4H-SiC (P63mc), interstitial Zn, 4H polytype, charge +2, no free-carrier scattering, 1e20 defects/cm³ / PBEsol (partly with r2SCAN force constants) + T-matrix and Boltzmann transport (remark: the same calculation in r2SCAN missed its lab check on dopants that give free carriers; the defect's scattering is probably a little low) / lattice thermal conductivity perpendicular to the c axis at 300 K 168 W m⁻¹ K⁻¹ / lattice contribution to the thermal conductivity in the c direction at 300 K 151 W m⁻¹ K⁻¹